Simulation summary

ordered Sn<sub>0.375</sub>Si<sub>0.625</sub> (space group P-43m)
functional: PBEsol
formation energy: 0.13 eV/atom

SnSi<sub>6</sub>C (space group P3m1)
functional: r2SCAN
formation energy: 0.42 eV/atom

Cs2RbKF4 (space group P2/m)
functional: SCAN
remark: doubtful: it includes the strain energy of another functional's geometry
formation energy: -2.88 eV/atom

CdScSe<sub>2</sub> (space group R-3m)
functional: HSE06
formation energy: -1.17 eV/atom

ordered Cd<sub>0.2</sub>Hg<sub>0.8</sub>Te (space group R3m)
functional: r2SCAN
formation energy: -0.27 eV/atom

Nb<sub>2</sub>Mo<sub>2</sub>CN<sub>2</sub> (space group Imm2)
functional: r2SCAN+SOC
formation energy: -0.62 eV/atom

CsAlO<sub>2</sub> (space group I4<sub>1</sub>/amd)
functional: LDA
formation energy: -2.97 eV/atom

Ti<sub>2</sub>RuZn (space group P4/mmm)
functional: MS1
formation energy: -0.53 eV/atom

W<sub>5</sub>MoN<sub>6</sub> (space group P3m1)
functional: rMS-RPBEl
formation energy: 0.15 eV/atom

CaCuZn (space group Imma)
functional: PET-OMAD-S (machine-learned potential)
formation energy: -0.17 eV/atom

Rb<sub>2</sub>AuCl (space group R3m)
functional: PBEsol
formation energy: -0.98 eV/atom

AuSn<sub>2</sub>In (space group I4/mmm)
functional: PBEsol
formation energy: 0.00 eV/atom

CsAlC2O6 (space group R-3)
functional: r2SCAN
formation energy: -2.11 eV/atom

CsRbCu<sub>2</sub>BrCl<sub>3</sub> (space group Cm)
functional: PBEsol
formation energy: -1.20 eV/atom

KGdPo<sub>2</sub> (space group P6<sub>3</sub>/mmc)
functional: r2SCAN
formation energy: -1.37 eV/atom

TiPtAu<sub>2</sub> (space group P4/mmm)
functional: HSE06
formation energy: -0.40 eV/atom

ScPdAu4 (space group C2/m)
functional: r2SCAN
formation energy: -0.51 eV/atom

Al<sub>2</sub>Pd<sub>3</sub>Zn (space group P4/mmm)
functional: r2SCAN+SOC
formation energy: -0.80 eV/atom

RbCdYBr<sub>3</sub>Cl<sub>3</sub> (space group P1)
functional: r2SCAN
formation energy: -2.03 eV/atom

AgAu<sub>2</sub>TeSe<sub>3</sub>Br (space group Cm)
functional: HSE06
remark: doubtful: it relaxed to a cell whose proportions differ from the given one's by over 8%
formation energy: -0.09 eV/atom

RuNi (space group P3m1)
functional: HSE06
remark: doubtful: it includes the strain energy of another functional's geometry
formation energy: 0.29 eV/atom

Be<sub>3</sub>RuTi<sub>4</sub> (space group Im-3m)
functional: PET-OMAD-S (machine-learned potential)
formation energy: -0.25 eV/atom

ordered Hf<sub>1.5</sub>Ti<sub>0.5</sub>Sn (space group Fmm2)
functional: PET-OMat-S (machine-learned potential)
formation energy: -0.23 eV/atom

Cu3SnTe4 (space group I-42m)
functional: LDA
formation energy: -0.09 eV/atom

Zr<sub>2</sub>WSi<sub>6</sub> (space group C222)
functional: PBEsol
formation energy: -0.56 eV/atom

Hf<sub>4</sub>ZrS<sub>9</sub>Te (space group P3m1)
functional: HSE06+D3(BJ)
formation energy: -1.78 eV/atom

Rb<sub>2</sub>HfBrI<sub>5</sub> (space group I4mm)
functional: PET-MAD-S 1.6 (machine-learned potential)
formation energy: -1.63 eV/atom

Zn<sub>5</sub>HgO<sub>6</sub> (space group C2/m)
functional: optB88-vdW
remark: doubtful: it includes the strain energy of another functional's geometry
formation energy: -1.27 eV/atom

MgPb<sub>2</sub>SnSe<sub>4</sub> (space group P2/m)
functional: HSE06
formation energy: -0.71 eV/atom

Ta<sub>3</sub>Ru (space group Pm-3n)
functional: HSE06
remark: doubtful: it includes the strain energy of another functional's geometry
formation energy: -0.35 eV/atom

CaPt<sub>3</sub>B (space group P4mm)
functional: r2SCAN
formation energy: -0.78 eV/atom

ZrRh<sub>2</sub>Pd (space group P4/mmm)
functional: WC
formation energy: -0.71 eV/atom